amorphous 1:4:1 indium-gallium-zinc oxide, O atom (bonded to 1 In, 1 Ga and 2 Zn; 2.81 Å from the defect) at interstitial H (charge -1; as H on metal; nearest metals In at 1.9 Å, Ga at 1.9 Å, Zn at 2.6 Å, Ga at 2.8 Å and Zn at 3.1 Å)
functional: HSE06 on r2SCAN geometries
remark: such values missed their lab check; a learned potential made the glass; usually not the lowest form at this charge; includes a lasting rearrangement of the glass; the sign means little, as η is near 1
nuclear quadrupole coupling constant C_Q of ¹⁷O: 2.02 MHz

amorphous 3:2:1 indium-gallium-zinc oxide, O atom (bonded to 2 In and 1 Ga; 3.11 Å from the defect) at an O vacancy (charge +2; the missing O was bonded to 1 In and 2 Ga; nearest metals In at 2.2 Å, Ga at 2.4 Å, Ga at 3.2 Å, In at 3.7 Å and Ga at 3.8 Å)
functional: HSE06 on r2SCAN geometries
remark: such values missed their lab check; a learned potential made the glass
nuclear quadrupole coupling constant C_Q of ¹⁷O: 3.69 MHz

amorphous In-Ga-Zn oxide (In:Ga:Zn = 2:3:1), O atom (bonded to 2 In and 1 Ga at 1.84 to 2.10 Å), defect-free, quenched sample 6
functional: DFT (r2SCAN)
remark: such values missed their lab check; a learned potential made the glass
nuclear quadrupole coupling constant C_Q of ¹⁷O: 5.20 MHz
quadrupole asymmetry parameter η: 0.26

amorphous oxide of In and Zn in the atomic ratio 5:1, O atom (bonded to 3 In; 3.75 Å from the defect) at an O vacancy (charge 0; the missing O was bonded to 2 In and 2 Zn; nearest metals In at 1.6 Å, Zn at 1.9 Å, In at 2.2 Å, Zn at 2.7 Å and In at 3.8 Å)
functional: LAK on r2SCAN geometries
remark: such values missed their lab check; a learned potential made the glass; it may ionize in a larger cell
nuclear quadrupole coupling constant C_Q of ¹⁷O: 2.69 MHz

amorphous 5:1:6 indium-gallium-zinc oxide, O atom (bonded to 2 In and 2 Zn; to 3 In and 1 Zn without the defect; 3.18 Å from the defect) at an O vacancy holding one H (charge -1; as H on metal; the missing O was bonded to 4 Zn; nearest metals Zn at 1.8 Å, Zn at 1.9 Å, Zn at 2.1 Å, Zn at 2.1 Å and Ga at 3.5 Å)
functional: HSE06 on r2SCAN geometries
remark: such values missed their lab check; a learned potential made the glass; it may ionize in a larger cell; metals trap two of the electrons, and in HSE06 such forms are almost never as stable as charge +1
nuclear quadrupole coupling constant C_Q of ¹⁷O: -2.73 MHz

amorphous oxide of In and Ga in the atomic ratio 1:2, O atom (bonded to 3 Ga at 1.84 to 1.92 Å), defect-free, quenched sample 3
functional: DFT (r2SCAN)
remark: such values missed their lab check; a learned potential made the glass
nuclear quadrupole coupling constant C_Q of ¹⁷O: 7.03 MHz
quadrupole asymmetry parameter η: 0.17

amorphous oxide of In and Zn in the atomic ratio 1:1, O atom (neighbours Zn at 2.01 Å (which has 4 O), Zn at 2.04 Å (4 O), In at 2.13 Å (5 O), In at 2.15 Å (5 O); 3.94 Å from the defect) at an O vacancy holding one H (charge +1; as H on metal; the missing O was bonded to 3 In; nearest metals In at 1.9 Å, In at 2.3 Å, In at 2.6 Å, Zn at 3.3 Å and Zn at 3.3 Å)
functional: DFT (r2SCAN)
remark: such values missed their lab check; a learned potential made the glass; includes a lasting rearrangement of the glass
nuclear quadrupole coupling constant C_Q of ¹⁷O: 3.10 MHz
quadrupole asymmetry parameter η: 0.53

amorphous Ga-Zn oxide (Ga:Zn = 1:2), O atom (bonded to 4 Zn; 3.20 Å from the defect) at interstitial H (charge +1; as a hydroxyl; nearest metals Zn at 2.4 Å, Ga at 2.4 Å, Zn at 2.5 Å, Zn at 2.7 Å and Ga at 2.9 Å)
functional: HSE06 on r2SCAN geometries
remark: such values missed their lab check; a learned potential made the glass
nuclear quadrupole coupling constant C_Q of ¹⁷O: 2.43 MHz

amorphous oxide of In and Zn in the atomic ratio 1:3, O atom (bonded to 1 In and 3 Zn; to 2 In and 2 Zn without the defect; 3.70 Å from the defect) at an O vacancy holding one H (charge -1; as H on metal; the missing O was bonded to 1 In and 3 Zn; nearest metals Zn at 1.9 Å, Zn at 2.1 Å, Zn at 2.1 Å, In at 2.2 Å and Zn at 3.1 Å)
functional: DFT (r2SCAN)
remark: such values missed their lab check; a learned potential made the glass; it may ionize in a larger cell; metals trap two of the electrons, and in HSE06 such forms are almost never as stable as charge +1
nuclear quadrupole coupling constant C_Q of ¹⁷O: 3.64 MHz
quadrupole asymmetry parameter η: 0.68

amorphous 1:3:6 indium-gallium-zinc oxide, O atom (bonded to 1 In, 1 Ga and 2 Zn; 2.79 Å from the defect) at interstitial H (charge -1; as H on metal; nearest metals In at 1.8 Å, Zn at 1.9 Å, Zn at 2.5 Å, Zn at 3.0 Å and Zn at 3.0 Å)
functional: LAK on r2SCAN geometries
remark: such values missed their lab check; a learned potential made the glass; usually not the lowest form at this charge
nuclear quadrupole coupling constant C_Q of ¹⁷O: 3.20 MHz

amorphous In-Ga-Zn oxide (In:Ga:Zn = 3:1:1), O atom (bonded to 2 In, 1 Ga and 1 Zn at 1.97 to 2.21 Å), defect-free, quenched sample 8
functional: HSE06 on r2SCAN geometries
remark: such values missed their lab check; a learned potential made the glass
nuclear quadrupole coupling constant C_Q of ¹⁷O: -2.51 MHz

amorphous In-Ga oxide (In:Ga = 1:5), O atom (bonded to 1 In and 2 Ga at 1.87 to 2.16 Å) (the lower in coupling of 2 such), defect-free, quenched sample 7
functional: DFT (r2SCAN)
remark: such values missed their lab check; a learned potential made the glass
nuclear quadrupole coupling constant C_Q of ¹⁷O: -5.42 MHz
quadrupole asymmetry parameter η: 0.86